Calculated properties

## AgCu2AsSe4 (space group P-42m)
PET-OMAD-S (machine-learned potential) results
ΔEf: 0.01 eV atom⁻¹

## CuAu5In2 (space group Pmm2)
r2SCAN results
atomic volume: 17.8 Å^3/atom

## TaNbV2O6 (space group R3), AFM, alternating (0001) planes
rMS-RPBEl results
magnetization M: 0.20 μ_B/atom

## ordered Zr0.75Ti0.25Sb (space group P-6m2), P-6m2 ordered phase, 50% dissimilar pairs
mBEEF results
DOS within ~0.4 eV of EF: 0.559 states/eV per atom

## TiRh2Al5 (space group Cm), +1.6% axial strain along [001] at fixed cross-section
PET-MAD-S 1.6 (machine-learned potential) results
energy difference ΔE with respect to the unstrained lattice: 1.989 meV atom⁻¹
tension-positive uniaxial stress: 3.519 GPa

## NbZrInAl (space group P4mm)
LDA results
remark: doubtful
⟨vF⟩: 4.032 10⁵ m/s

## Sr2ZnPSb (space group Cmc21), at 4 GPa
r2SCAN results
cell length a: 4.320 Å
b-axis lattice constant: 15.90 Å
unit-cell parameter c: 7.703 Å
crystallographic density Dx: 4.936 g/cm3
average nearest-neighbour interatomic distance: 2.725 Å
average distance from the Sb site to its 8 nearest neighbors: 3.138 Å

## Cr2AlInSe6 (space group Cm), FM ordering
r²SCAN+rVV10 results
highest spin moment of any atom: 3.174 Bohr magnetons